First-principles data

Formula & Symmetry & Theory & Remark & Mixing enthalpy with respect to I222 KTlAu$_2$I$_4$ and I222 KInAu$_2$I$_4$ [meV per atom] \\
\hline
Au$_4$I$_8$InK$_2$Tl & P222 & HSEsol & doubtful: it includes the strain energy of another functional's geometry & -0.248 \\